Crystal, Case, Functional, Remark, Near-E_F spin polarization [%]
fluorite-type PtSn₂, "Cr at the Pt position (Cr(Pt)), 1 in 8", HISS, doubtful, 0.78